| Crystal | Space group | Case | Functional | Remark | Result |
|---|---|---|---|---|---|
| Re2 U1 | #227 | - | PBEsol+SOC | doubtful | net magnetization 0.03 μ_B/atom |
| Lu1 Nd1 O2 | #166 | on the lattice of GdNdO2 | DFT (PBEsol) | - | density of states within about 0.2 eV of the Fermi energy 1.496 states/eV per atom; average v_F 1.086 10⁵ m/s; spin polarization near E_F 80.49 %; largest atomic spin magnetic moment 3.270 Bohr magnetons |
| Cr1 N4 Ti4 | #87 | - | DFT (PBEsol) | - | elastic-constant Debye temperature T_D 855.3 K |
| Ag1 Cd2 Ga1 Se4 | #8 | - | BLYP | - | average volume per atom 30.0 Å³/atom |